At the r2SCAN level, Y3Rh9Zn3Si2 (P-62m) shows an yttrium 4d density of states at the Fermi energy per eV per yttrium atom of 0.22, a rhodium 4d density of states at the Fermi energy per eV per rhodium atom of 0.40, a zinc 3d density of states at the Fermi energy per eV per zinc atom of 0.009 and a silicon 3p density of states at the Fermi energy per eV per silicon atom of 0.17.

According to r2SCAN, Sc4YS6 (Cmcm, orthorhombic) has a closest Sc–S contact distance of 2.58 Å and a closest Y–S contact distance of 2.71 Å.